DFT results

Task: estimate the PBEsol+DMFT at 600 K with a fixed double counting, paramagnetic result for Ir₄FeMn (space group P4/mmm) (double counting: fixed, kelvin: 600).
Answer: paramagnet's gap by DMFT 0.0 eV, paramagnet's largest lasting local moment along one axis by DMFT 2.8 μB and largest instantaneous local moment along one axis by DMFT 3.17 μB

Task: estimate the PBEsol+DMFT at 600 K with a fixed double counting, paramagnetic result for PdMnAs (space group P6̄2m) (double counting: fixed, kelvin: 600).
Answer: paramagnet's gap by DMFT 0.0 eV, paramagnet's largest lasting local moment along one axis by DMFT 3.7 μB and largest instantaneous local moment along one axis by DMFT 3.84 μB

Q: What does PBEsol+DMFT at 600 K, paramagnetic give for vanadium(III) oxide bromide (space group P4/mmm) (double counting: following, kelvin: 600)?
A: The paramagnet's gap by DMFT is 0.0 eV, the paramagnet's largest lasting local moment along one axis by DMFT is 1.8 μB and the largest instantaneous local moment along one axis by DMFT is 2.22 μB.

Q: What does PBEsol+DMFT at 600 K, paramagnetic give for CrSeBr (space group Pmmn) (double counting: following, kelvin: 600)?
A: The paramagnet's gap by DMFT is 0.8 eV, the paramagnet's largest lasting local moment along one axis by DMFT is 3.2 μB and the largest instantaneous local moment along one axis by DMFT is 3.41 μB.

Task: estimate the PBEsol+DMFT at 600 K with a fixed double counting, paramagnetic result for TiFeSb (space group F-43m) (double counting: fixed, kelvin: 600).
Answer: paramagnet's gap by DMFT 0.0 eV, mass enhancement by DMFT 2.0, electronic heat capacity coefficient γ by DMFT, per formula unit 38.3 mJ/(mol K²), paramagnet's largest lasting local moment along one axis by DMFT 1.0 μB and largest instantaneous local moment along one axis by DMFT 1.87 μB

Q: What does PBEsol+DMFT at 600 K with a fixed double counting, paramagnetic give for Co2MnSn (space group Fm-3m) (double counting: fixed, kelvin: 600)?
A: The paramagnet's gap by DMFT is 0.0 eV, the paramagnet's largest lasting local moment along one axis by DMFT is 3.6 μB and the largest instantaneous local moment along one axis by DMFT is 3.71 μB.

Q: What does PBEsol+DMFT at 600 K with a fixed double counting, paramagnetic give for GaFe₃H (space group Pm3̄m) (double counting: fixed, kelvin: 600)?
A: The paramagnet's gap by DMFT is 0.0 eV, the mass enhancement by DMFT is 4.5, the electronic heat capacity coefficient γ by DMFT, per formula unit is 132.1 mJ/(mol K²), the paramagnet's largest lasting local moment along one axis by DMFT is 1.7 μB and the largest instantaneous local moment along one axis by DMFT is 2.26 μB.

Task: estimate the PBEsol+DMFT at 600 K with a fixed double counting, paramagnetic result for Mn₂NbB₄ (space group Immm) (double counting: fixed, kelvin: 600).
Answer: paramagnet's gap by DMFT 0.0 eV, paramagnet's largest lasting local moment along one axis by DMFT 1.7 μB and largest instantaneous local moment along one axis by DMFT 2.49 μB

Task: estimate the PBEsol+DMFT at 600 K, paramagnetic result for tetragonal lanthanum iron arsenide oxide (double counting: following, kelvin: 600).
Answer: paramagnet's gap by DMFT 0.0 eV, paramagnet's largest lasting local moment along one axis by DMFT 2.9 μB and largest instantaneous local moment along one axis by DMFT 3.09 μB

Q: What does PBEsol+DMFT at 600 K, paramagnetic give for CuTmO₃ (space group R3c) (double counting: following, kelvin: 600) (remark: 4f levels left out; 4f moments left out)?
A: The paramagnet's gap by DMFT is 0.0 eV, the mass enhancement by DMFT is 1.4, the electronic heat capacity coefficient γ by DMFT, per formula unit is 4.7 mJ/(mol K²), the paramagnet's largest lasting local moment along one axis by DMFT is 0.1 μB and the largest instantaneous local moment along one axis by DMFT is 0.95 μB.

Task: estimate the PBEsol+DMFT at 600 K with a fixed double counting, paramagnetic result for OsMn₃Ta₂C (space group P4/mmm) (double counting: fixed, kelvin: 600).
Answer: paramagnet's gap by DMFT 0.0 eV, mass enhancement by DMFT 1.7, electronic heat capacity coefficient γ by DMFT, per formula unit 25.8 mJ/(mol K²), paramagnet's largest lasting local moment along one axis by DMFT 1.1 μB and largest instantaneous local moment along one axis by DMFT 2.24 μB

Q: What does PBEsol+DMFT at 600 K with a fixed double counting, paramagnetic give for antiperovskite Mn3SnN (space group Pm-3m) (double counting: fixed, kelvin: 600)?
A: The paramagnet's gap by DMFT is 0.0 eV, the paramagnet's largest lasting local moment along one axis by DMFT is 3.1 μB and the largest instantaneous local moment along one axis by DMFT is 3.34 μB.

Task: estimate the PBEsol+DMFT at 600 K with a fixed double counting, paramagnetic result for RhCo₃N (space group Pm3̄m) (double counting: fixed, kelvin: 600).
Answer: paramagnet's gap by DMFT 0.0 eV, mass enhancement by DMFT 2.1, electronic heat capacity coefficient γ by DMFT, per formula unit 60.4 mJ/(mol K²), paramagnet's largest lasting local moment along one axis by DMFT 0.8 μB and largest instantaneous local moment along one axis by DMFT 1.64 μB